DFT results

We ran PET-OMAD-S (machine-learned potential) on V2In (I4/mmm) and found that its second-order elastic constant C44 is 88.07 GPa, its Poisson's ratio (Hill) is 0.284, its aggregate compressional wave velocity VP is 5.447 km/s, its speed of sound (shear waves, polycrystal) is 2.991 km/s and its Debye temperature from elastic constants is 397.6 K.

We ran r2SCAN on a neutral Sr vacancy in SrSnF6 (R-3) (32-atom cell) and found that its net spin magnetic moment per cell is 2 Bohr magnetons and its maximum site-projected spin moment is 0.266 Bohr magnetons.